Calculated properties

With r2SCAN, of the electrons alone, at long wavelengths, we obtain for LiEr3SiS7 (P63) a n_max − n_min of 0.021 and a refractive index (RI) of 2.550.
With HSE06 with spin-orbit coupling, we obtain for LaBiOSe2 (P4/nmm) a HSE06+SOC band gap of 0.46 eV, a signed inversion gap at the HSE06 level (positive if normal, negative if inverted) of 3.34 eV and a topological bandgap Eg,topo (HSE06) of 0.00 eV.
With r2SCAN+rVV10, for the best-conducting or the mean polarisation, we obtain for CaPtN (Amm2) a lowest plasmon energy for the electric field along the most conductive direction or averaged over directions of 4.04 eV.
With r2SCAN+rVV10, we obtain for Cs2Hf2O5 (C2/m) a crystallographic density Dx of 6.50 g/cm^3 and a cohesive energy of 6.31 eV/atom.
Calculations on Li2CuN (P-3m1) with r2SCAN yield a total magnetic moment per atom of 0.00 μB per atom.
Calculations on MoTe4Br (P-1) with r2SCAN yield a largest principal effective mass of holes of 1.78 m_e, a splitting between the top two valence bands at the VBM of 0.31 eV, a minimum CB to CB+1 separation ΔE_min around the CBM of 0.29 eV, a closest approach in energy of the top valence band to the next lower band around the VBM of 0.17 eV and an avg. in-plane mh* from r2SCAN of 0.93 m_e.
With r2SCAN, of the electrons alone, at long wavelengths, we obtain for WOCl3 (Immm) a refractive index (RI) of 2.188 and a n_max − n_min of 0.620.
With PBEsol, we obtain for CaEr2Hg6 (P6/mmm) a crystallographic density Dx of 12.72 g/cm^3 and a N(EF) of 0.54 per eV per atom.
With r2SCAN, we obtain for SrMg3Tl (I4mm) a heat of formation of -0.15 eV/atom.
Calculations on Ca2CuH6 (I4/mmm) with PBEsol yield an Allen–Dynes logarithmic average frequency of 67.0 meV, a London penetration depth λL in the clean limit of 57 nm, a ξ_clean of 153 nm, a superconducting gap variation over the Fermi surface of 65 % and a λ⟨ω²⟩ of 3785 meV².
With r2SCAN+rVV10, we obtain for LaF3 (R-3c) a lowest zone-center optical phonon frequency of 18 1/cm and a frequency of the highest optical mode at the Γ point (LO–TO splitting included) of 481 1/cm.
Calculations on Li3VS4 (I-42m) with an independent-particle absorption spectrum (r2SCAN+rVV10, shifted to HSE06's gap) yield an IPA optical dielectric constant of 5.48, an IPA birefringence Δn(0) in the static limit of 0.001, a long-wavelength refractive index (IPA) of 2.34, an Abbe number of 5.2, a polarization-dependent absorption edge shift of 0.02 eV and a computed absorption onset relative to the band gap of 0.18 eV.